Computed values

When a layer of atomic F on the Ir(111) surface (10.3 F/nm²) is calculated with rev-vdW-DF2 (remark: this method missed its lab check on pure metals), the mean adsorption energy per F atom (F taken from gaseous HF minus ½ H2, negative if exothermic) is 0.27 eV.